Calculated properties

4H-SiC, complex formed by S incorporated on the C sublattice and the C vacancy, 4H polytype, charge +1, spin 1/2, on the hexagonal site of C and the quasi-cubic site of C, about Cs symmetry, nucleus: C with 4 Si at 1.85 to 1.89 Å, 1.89 Å from the atom with the most spin, mean of 2 alike
functional: PBEsol on HSE06 geometries
¹³C isotropic hyperfine parameter a_iso: 5.34 MHz
dipolar ¹³C hyperfine coupling constant T (A∥ = a_iso + 2T): 1.89 MHz
site spin magnetisation (Voronoi-cell integration): 0.018 electrons

C (Fd-3m), Be on C's site next to Be on C's site, charge +1, spin 1/2, about Cs symmetry, nucleus: C with 4 C at 1.54 to 1.56 Å, 2.46 Å from the atom with the most spin
functional: DD-PBE0 on HSE06 geometries
¹³C isotropic hyperfine parameter a_iso: 11.3 MHz
dipolar ¹³C hyperfine coupling constant T (A∥ = a_iso + 2T): 3.64 MHz
site spin magnetisation (Voronoi-cell integration): 0.025 electrons